First-principles data

We ran DFT (PBE) on CsBa2AsBr2 [#187] (-1.5% biaxial strain in the (0001) plane) and found that its strain component in the direction normal to (0001) is 0.799 %.
We ran DFT (PBE) on ScBi2TiO6 [#146] (-4.5% biaxial strain in the (0001) plane) and found that its strain component in the direction normal to (0001) is 8.517 %.
We ran PBE+D3(BJ) on Ta2W2Se5Te3 [P3m1] (-1.5% biaxial strain in the (0001) plane) and found that its strain component in the direction normal to (0001) is 0.935 %.
We ran PBE+D3(BJ) on ordered SnS1.25Se0.75 [#156] (+1.6% biaxial strain in the (0001) plane) and found that its strain component in the direction normal to (0001) is -1.397 %.